Computed values

Q: What does r2SCAN give for wurtzite AlN in P63mc (uniaxially strained by +1% along [0001])?
A: The calculated band gap is 4.91 eV.
In the lab, unstrained AlN (wurtzite, P63mc) shows a band gap of 6.28 eV (300 K).

Q: What does PBE+D3(BJ) give for K4SrSe2F2 in P4/mmm (uniaxially strained by +2.4% along [001])?
A: The energy relative to the unstrained cell is -0.030 meV/atom and the uniaxial stress, positive in tension is 0.088 GPa.

Task: estimate the SevenNet-l3i5 (machine-learned potential) result for In6AlSb7 in R3.
Answer: bulk modulus 38 GPa

Task: estimate the PET-OMat-S (machine-learned potential) result for Ta2Nb3MoC6 in P3m1 (-3% biaxial strain in the (11-20) plane).
Answer: energy relative to the unstrained cell 36.52 meV/atom and mean in-plane stress, positive in tension -17.88 GPa

Task: estimate the revTPSS result for LaAlSi2O7 in C2.
Answer: mean electron mass 0.46 m_e

Q: What does optB88-vdW give for an ultrathin sheet of ordered Hf0.5Zr0.5S2 (in-plane uniaxial ε = +2%, ⊥ shortest lattice translation)?
A: The ionization energy is 6.71 eV.

Task: estimate the PBE result for Li2BiNbO6 in R-3.
Answer: hole mass (harmonic mean over directions) 2.231 m_e, shear modulus (Hill average) 74.63 GPa, Young's modulus (Hill average) 185.1 GPa, elastic constant C11 218.0 GPa and elastic constant C12 53.33 GPa

Task: estimate the SevenNet-0 (machine-learned potential) result for Ga6P5As in R3.
Answer: shear modulus (Hill average) 30.61 GPa, Young's modulus (Hill average) 80.43 GPa, elastic constant C11 113.0 GPa, elastic constant C12 53.03 GPa, elastic constant C13 46.96 GPa and elastic constant C33 127.5 GPa

Task: estimate the GFN1-xTB (tight binding) result for ordered Ge0.75Si0.25 in P-4m2 (uniaxially strained by -0.75% along [100]).
Answer: volume 23.6 Å³/atom

Q: What does PET-OMAD-S (machine-learned potential) give for Zn6S3Te2Se in P31m?
A: The volume is 22.5 Å³/atom.

Q: What does GFN1-xTB (tight binding) give for InGaAlAs3 in P3m1?
A: The elastic constant C44 is 12.52 GPa, the Poisson's ratio (Hill average) is 0.367, the Vickers hardness (empirical estimate) is 2.651 GPa, the longitudinal speed of sound in a polycrystal is 4.068 km/s, the transverse speed of sound in a polycrystal is 1.862 km/s and the elastic Debye temperature is 217.1 K.

Q: What does LDA give for BaSrPb2O6 in Fm-3m (remark: doubtful)?
A: The longitudinal speed of sound in a polycrystal is 5.230 km/s, the transverse speed of sound in a polycrystal is 2.907 km/s and the elastic Debye temperature is 391.2 K.

Q: What does rigid-ion Morse (force field) give for ZrGeSi2O8 in C2/m?
A: The lowest optical phonon at the zone centre (negative if imaginary) is -229.9 cm⁻¹.

Task: estimate the PBE+D3(BJ) result for HfPtSe4 in P2/m (+2% isotropic strain within the (100) plane).
Answer: energy relative to the unstrained cell 6.229 meV/atom and mean in-plane stress, positive in tension 2.181 GPa

Q: What does HSE06@PBE give for Cs2YAgCl6 in Fm-3m (+2% isotropic strain within the (001) plane)?
A: The calculated smallest direct gap is 5.845 eV.

Task: estimate the PBEsol result for ThPd2Si2 in I4/mmm (+2.4% isotropic strain within the (001) plane) (remark: without LO-TO splitting).
Answer: top optical phonon 418 cm-1

Task: estimate the PBEsol result for ordered Si0.5Sn0.5 in P3m1.
Answer: energy of formation 0.15 eV/atom

Q: What does LAK give for beta-quartz GeO2 in P6222 (remark: doubtful: it includes the strain energy of another functional's geometry)?
A: The energy of formation is -1.71 eV/atom.
As measured, GeO2 (phase not stated) has a formation enthalpy of -580 kJ/mol (298 K).

Q: What does LDA (VWN) give for TiGeO4 in P-4m2?
A: The calculated smallest direct gap is 1.872 eV.

Task: estimate the r2SCAN result for YSc3Al2N6 in P3m1 (P3m1 atomic arrangement with 8% mixed pairs).
Answer: density 4.593 g/cm³, mean distance to the nearest neighbour 2.197 Å, lattice constant a 3.141 Å and lattice constant c 30.61 Å

Q: What does PBE give for CdMnO2 in R-3m (pressurized to 5 GPa)?
A: The volume is 12.0 Å³/atom.

Task: estimate the PBEsol result for β-Si3N4 in P63/m (under biaxial strain of +2% in the (0001) plane, other dimensions fixed).
Answer: hole mass (harmonic mean over directions) 1.099 m_e and mean in-plane stress, positive in tension 11.15 GPa

Q: What does optB86b-vdW give for La2ScAlO6 in P4/mmm (pressurized to 3 GPa)?
A: The mean electron mass is 0.62 m_e.

Q: What does PBEsol give for ordered Si2.5Ge0.5N4 in Cc?
A: The mean electron mass is 0.51 m_e.